transition-state theory on rev-vdW-DF2//r2SCAN+rVV10 gives the reaction C2H4(g) → C2H4* (addition to dangling bonds; one C atom bonds to each site) at the two atoms of one dimer (bare Ge and bare Ge) on otherwise H-covered Ge(001) with a (2×1) reconstruction (surface cell area 2.56 nm²) (remark: r2SCAN+rVV10 missed its lab check on barriers) a common logarithm of the barrier-crossing frequency per free site, in s⁻¹, from the gas at 1 Torr and 300 °C of 3.6, a common logarithm of the barrier-crossing frequency per free site, in s⁻¹, from the gas at 1 Torr and 400 °C of 3.3, a common logarithm of the barrier-crossing frequency per free site, in s⁻¹, from the gas at 1 Torr and 500 °C of 3.2, a log10[k(300 °C)/s⁻¹], starting from the adsorbed state of 9.8, a log10[k(400 °C)/s⁻¹], starting from the adsorbed state of 10.1 and a log10[k(500 °C)/s⁻¹], starting from the adsorbed state of 10.4.

r2SCAN+rVV10 predicts that polar orthorhombic (Pca21) Hf0.5Zr0.5O2 with Sc on 3.12% of the cation sites and P on 3.12% of the cation sites (stress-free, one quasi-random Hf15Zr15ScPO64 cell) has an effective coordination number of scandium of 6.5, a mean bond length at Sc sites of 2.161 Å, an effective coordination number of hafnium of 6.6, a mean bond length at Hf sites of 2.122 Å, an effective coordination number of zirconium of 6.6 and a mean bond length at Zr sites of 2.140 Å.